Formula, Symmetry, Case, Functional, Result
TlZrTeSe, P3m1, -, r2SCAN+rVV10, magnetic moment per atom 0.00 μB/atom
MoIrP, Pnma, (210) surface, "PET-MAD, on a structure that it relaxed and DFT didn't", N adsorption energy from a machine-learned potential (structure relaxed with the same potential) -0.54 eV; MLIP adsorption energy difference (N minus O) at MLIP-optimized geometries 0.50 eV